Q: What does DFT (r2SCAN) give for Al2 Cu1 Ni1 (P4/mmm) (uniaxial strain ∥ [001]: +3%, transverse dimensions constant)?
A: The DOS within ~0.2 eV of EF is 0.218 states/eV per atom, the mean Fermi speed is 9.433 10⁵ m/s, the strain-induced change in total energy is 5.986 meV/atom and the σ_uniaxial (tensile > 0) is 5.109 GPa.